Calculated properties

crystal, symmetry, functional, plasma energy ħω_p [eV], "vF,rms [×10⁵ m/s]", product of resistivity and mean free path [×10⁻¹⁶ Ω m²], minimum plasma frequency [eV], highest plasma frequency ωp in any direction [eV], ρ × λ (best axis) [×10⁻¹⁶ Ω m²]
Ti₅Ni₄Zn, P4/mmm, r²SCAN, 4.07, 3.27, 10.6, 2.01, 4.78, 7.74